Calculated properties

Within HSE, BaAgAsS4 (I-4) is found to have a theoretical direct band gap of 3.033 eV.
orthorhombic Tl2IrAsO8 (Cmmm, No. 65) was studied in LAK, where its average DOS within approximately ±0.4 eV of the Fermi level equals 0.071 states/eV per atom, its spin polarization near the Fermi level equals 22.10 % and its largest atomic spin magnetic moment equals 1.183 μ_B.